Calculated properties

EuSi2S2 (space group No. 164) by DFT (r2SCAN) => net moment 1.39 μB per atom
Ba4O3I2 (space group No. 21) by hybrid DFT (HSE06) => calculated least direct gap 3.20 eV
BaY2MgO5 (space group Immm) by DFT (r2SCAN) => net moment 0.00 μB per atom
NbOCl2 (space group No. 12) by r²SCAN+rVV10 => net moment 0.00 μB per atom